Calculated properties

[r2SCAN] Hf2BiKO6 in C2/m: average electron effective mass = 1.42 m0
[optB88-vdW] ordered WSe0.25Te1.75 in Pm: average electron effective mass = 0.54 m0
[mBJ] lithium bismuthate in R-3c: average electron effective mass = 0.67 m0
[vdW-DF-cx] SnGe2SiO8 in Cmm2, +2% biaxial strain in the (001) plane: average electron effective mass = 0.21 m0
[GLLB-SC] silver bromide in Cmcm: average electron effective mass = 0.19 m0 [measured: AgBr (Fm-3m): electron mass 0.29 m_e (weighted average over directions)]
[PBE] GaInCu2O4 in P-3m1: average electron effective mass = 0.45 m0
[LDA (VWN)] InLiBr4 in Cmmm: average electron effective mass = 0.26 m0
[PBEsol] Zr2SnSiO8 in Pmmm: average electron effective mass = 0.50 m0
[PBE] Cd4Zn2S3Se3 in P3m1: average electron effective mass = 0.10 m0
[revPBE] lead selenide, 2D slab, uniaxially strained in-plane by +0.5%, normal to a shortest lattice vector: average electron effective mass = 0.12 m0
[LDA] Zr3Si3N8 in P-6: average electron effective mass = 0.49 m0
[PBEsol] HfZr2SiO8 in R-3m, on the lattice of HfZr2TiO8: average electron effective mass = 1.35 m0
[PBE] ordered Mg0.6Zn0.4O in R-3m, pressurized to 8 GPa: average electron effective mass = 0.33 m0
[PBE] Ga2InScO6 in R3: average electron effective mass = 0.29 m0
[PBEsol] TiZrSr2O6 in Pmm2 (remark: doubtful): average electron effective mass = 0.84 m0
[PBE] titanium dioxide in P6_222: average electron effective mass = 1.20 m0 [measured: TiO2 (anatase, I41/amd): electron mass 1 m_e (approximate)]